First-principles data

r²SCAN run on orthorhombic AlHf4C2 [No. 63] finished: clean-limit coherence length (r2SCAN) = 3494 nm, r2SCAN London penetration depth λL in the clean limit = 64 nm, electron–phonon coupling constant times mean square phonon energy in r2SCAN = 453 meV², Allen-Dynes logarithmic average frequency ωln calculated with the r2SCAN functional = 22.2 meV
r²SCAN run on tetragonal ZnHf2 [No. 139] finished: clean-limit coherence length (r2SCAN) = 752 nm, r2SCAN London penetration depth λL in the clean limit = 55 nm, electron–phonon coupling constant times mean square phonon energy in r2SCAN = 89 meV², Allen-Dynes logarithmic average frequency ωln calculated with the r2SCAN functional = 11.6 meV
r²SCAN run on Ti5Sn3O [P63/mcm] finished: clean-limit coherence length (r2SCAN) = 933 nm, r2SCAN London penetration depth λL in the clean limit = 99 nm, electron–phonon coupling constant times mean square phonon energy in r2SCAN = 231 meV², Allen-Dynes logarithmic average frequency ωln calculated with the r2SCAN functional = 19.9 meV
r²SCAN run on hexagonal VHfB4 [No. 191] finished: clean-limit coherence length (r2SCAN) = 3429 nm, r2SCAN London penetration depth λL in the clean limit = 39 nm, electron–phonon coupling constant times mean square phonon energy in r2SCAN = 967 meV², logarithmic average phonon frequency ω_log = 39.8 meV
r²SCAN run on DyAuIn2 [I4/mmm] finished: clean-limit coherence length (r2SCAN) = 7355 nm, r2SCAN London penetration depth λL in the clean limit = 46 nm, electron–phonon coupling constant times mean square phonon energy in r2SCAN = 40 meV², Allen-Dynes logarithmic average frequency ωln calculated with the r2SCAN functional = 8.3 meV
r²SCAN run on YPdGa2 [Cmcm] finished: clean-limit coherence length (r2SCAN) = 4894 nm, r2SCAN London penetration depth λL in the clean limit = 52 nm, electron–phonon coupling constant times mean square phonon energy = 91.7 meV², Allen-Dynes logarithmic average frequency ωln calculated with the r2SCAN functional = 13.6 meV
r²SCAN run on monoclinic Sc3AsSe2 [No. 15] finished: clean-limit coherence length (r2SCAN) = 5528 nm, r2SCAN London penetration depth λL in the clean limit = 53 nm, electron–phonon coupling constant times mean square phonon energy in r2SCAN = 159 meV², Allen-Dynes logarithmic average frequency ωln calculated with the r2SCAN functional = 19.2 meV
r²SCAN run on L21 AlZrCu2 finished: clean-limit coherence length (r2SCAN) = 5528 nm, r2SCAN London penetration depth λL in the clean limit = 42 nm, electron–phonon coupling constant times mean square phonon energy in r2SCAN = 110 meV², Allen-Dynes logarithmic average frequency ωln calculated with the r2SCAN functional = 12.5 meV
r²SCAN run on CaNbO3 [Pnma] finished: clean-limit coherence length (r2SCAN) = 3171 nm, r2SCAN London penetration depth λL in the clean limit = 56 nm, electron–phonon coupling constant times mean square phonon energy in r2SCAN = 654 meV², Allen-Dynes logarithmic average frequency ωln calculated with the r2SCAN functional = 34.1 meV, superconducting thermodynamic critical field Bc at T = 0 K = 1 mT
r²SCAN run on triclinic Cu2Te2Se [No. 2] finished: clean-limit coherence length (r2SCAN) = 3753 nm, r2SCAN London penetration depth λL in the clean limit = 116 nm, electron–phonon coupling constant times mean square phonon energy in r2SCAN = 39 meV², Allen-Dynes logarithmic average frequency ωln calculated with the r2SCAN functional = 6.5 meV